Calculated properties

| crystal | space group | case | method | remark | result | observed |
|---|---|---|---|---|---|---|
| double perovskite Sr2GdNbO6 | - | Y_Sr center, x_Y = 25% | DFT (r2SCAN) | doubtful | net magnetic moment of the simulation cell (spin only) 15 μ_B | - |
| zinc-blende boron phosphide | - | - | GW (G0W0@PBE) | - | calculated energy band gap 1.94 eV | band gap = 2.0 eV (298 K) |
| WGe2 (tungsten digermanide) | #139 | Pb_W center, x_Pb = 20% | HISS | - | electronic density of states near the Fermi level (within about 0.4 eV) 0.288 states/eV per atom | - |
| ScAgTe2(100) surface | #113 | 13.4 Å thick film | hybrid DFT (HSE06) | - | calculated minimum vertical band gap 1.161 eV | - |
| LaCoC | P42/mmc | neutral C vacancy, 24-atom cell | r2SCAN+rVV10 | doubtful | electronic density of states near the Fermi level (within about 0.4 eV) 0.528 states/eV per atom | - |
| V7Sn(100) surface | #139 | 8.5 Å thick film | DFT (r2SCAN) | - | avg. NN distance rNN 2.470 Å; height difference between the highest and lowest nuclei in the film 7.262 Å; minimum nearest-neighbour distance 2.392 Å | - |
| BeHgZnS3(100) surface | #44 | 7.4 Å thick film | r2SCAN+SOC | - | specific surface energy 0.40 J m-2 | - |
| GaAlSe3 | - | Al_Ga^0 center in a sheet, relative to the pure elements, supercell of 60 atoms | DFT (LDA) | doubtful: it includes the strain energy of another functional's geometry | ΔEf -0.67 eV | - |
| Ti8ZnSb2 | #2 | V_Ti^0 center (site 3 of 4), relative to the pure elements, supercell of 33 atoms | DFT-PBEsol | doubtful: it relaxed to a cell whose proportions differ from the given one's by over 8% | ΔEf 1.50 eV | - |
| Mn2ZnO6(10-10) surface | #162 | 12.4 Å thick film | hybrid DFT (HSE06) | - | electronic density of states near the Fermi level (within about 0.2 eV) 0.110 states/eV per atom; spin polarization near the Fermi level 100 %; maximum local spin moment 2.633 μ_B | - |
| AgCd2GaSe4 | I-42m | Ge substituting for Ga, 1 in 5 | hybrid DFT (HSE06) | doubtful | net magnetic moment of the simulation cell (spin only) 1 μ_B | - |
| BaAu2GaGe | #129 | - | PET-OMat-S (machine-learned potential) | - | stiffness matrix element C44 27.77 GPa; VRH Poisson's ratio 0.344; longitudinal acoustic velocity (polycrystalline average) 3.030 km s⁻¹; polycrystalline transverse sound velocity 1.478 km s⁻¹; Debye characteristic temperature from elastic data 172.5 K | - |